Computed values

According to GFN1-xTB (tight binding), Bi3TeSe2 (P-3m1) has a lowest optical phonon at the zone centre (negative if imaginary) of 12.84 cm⁻¹.
According to HSE03, Pb6SnS7 (No. 148) has a calculated smallest direct gap of 0.368 eV.
According to SevenNet-l3i5 (machine-learned potential), Pt4Bi7Sb (R3) (remark: without LO-TO splitting) has a highest zone-center phonon frequency of 148 cm⁻¹.
At the DFT-PBEsol level, NaSbO2 (P4mm) (+2% biaxial strain in the (110) plane, other dimensions held) (remark: without LO-TO splitting) shows a highest zone-center phonon frequency of 417 cm⁻¹.